When CdMn3Se4 (Pmma) is calculated with HSE06, the computed lowest direct bandgap is 2.37 eV, the calculated density is 5.84 g cm⁻³ and the E_hull (compound itself excluded from the hull) is 74 meV per atom.
When orthorhombic lutetium nickel oxide Lu₂NiO₄ (Pbca, orthorhombic) is calculated with r2SCAN+U, the computed lowest direct bandgap is 3.51 eV.